First-principles data

Mn3Co (0001) surface [No. 194], 5.8 Å film
functional: PBEsol
remark: doubtful
work function φ: 5.13 eV